First-principles data

At the SCAN+rVV10 level, PbLi$_{2}$GeS$_{3}$Se (space group Cmc2$_{1}$) (ordered Cm structure with 39% unlike-atom pairs) (remark: doubtful: it includes the strain energy of another functional's geometry) shows an energy difference ΔE with respect to the Cm arrangement having 50% dissimilar-atom pairs of 1.201 meV atom⁻¹. According to OFR2, CdAg$_{2}$GeSeTe$_{3}$ (space group Aem2) (ordered Cm structure with 42% unlike-atom pairs) (remark: doubtful: it includes the strain energy of another functional's geometry) has an energy difference ΔE with respect to the Cm arrangement having 50% dissimilar-atom pairs of 0.939 meV atom⁻¹.